Computed values

## bare NiAl(110), surface Ni atom (bonded to 6 Al and 4 Ni, and to In of the adsorbate; 0.2 Å below the adsorbate-free surface's top heavy atom; one of 2 alike) beside reacted InMe3 (split into C2H6In (on Al and Ni) and CH3 (on Al and Ni)), coverage 1.08 per nm²
r2SCAN ΔSCF on r2SCAN+rVV10 geometries results
remark: its lab check passed, but had no case like this; other products may be lower
nickel 2p3/2 electron binding energy below the Fermi level after calibration against a single experimental peak: 852.79 eV
nickel 2p3/2 core-electron binding energy shift (ΔCEBE) from the same level in the substrate: -0.08 eV
Ni 2p3/2 BE shift from the substrate line (initial-state part only): -0.12 eV
Ni 2p3/2 core-level shift from the substrate line (final-state part only): 0.04 eV

## bare NiSi(010), in the setting Pnma, whose b is the shortest axis, surface Ni atom (bonded to 4 Si, and to Cl of the adsorbate; 0.2 Å above the adsorbate-free surface's top heavy atom) beside reacted GaCl3 (split into Cl2Ga (on Ni and Si) and Cl (on Si)), coverage 0.89 per nm²
RPBE ΔSCF on r2SCAN+rVV10 geometries results
remark: its lab check passed, but had no case like this; the thin slab distorts; the surface is metastable, as it has a lower form; its calibration, in a metal, may not carry over; other products may be lower
nickel 2p3/2 electron binding energy below the Fermi level after calibration against a single experimental peak: 852.79 eV

## clean Ni(111), surface Ni atom (bonded to 9 Ni; level with the surface's top heavy atom; one of 16 alike)
RPBE ΔSCF on r2SCAN+rVV10 geometries results
remark: its calibration, in a metal, may not carry over; about the mean of a spin-split line
nickel 2p3/2 electron binding energy below the Fermi level after calibration against a single experimental peak: 851.73 eV